DFT results

RPBE ΔSCF on r2SCAN+rVV10 geometries predicts that a surface Rh atom (bonded to 9 Rh, and to Cl and W of the adsorbate; 0.1 Å above the adsorbate-free surface's top heavy atom; one of 2 alike) beside reacted WCl6 (split into Cl5W (on Rh) and Cl (on Rh)) on adsorbate-free Rh (111) facet (1.01 nm⁻² coverage) (remark: its lab check passed, but had no case like this; other products may be lower) has a Rh 3d5/2 core-level binding energy relative to E_F (calibrated against one experimental peak) of 307.08 eV and a ΔBE(Rh 3d5/2) vs. the substrate peak of -0.14 eV.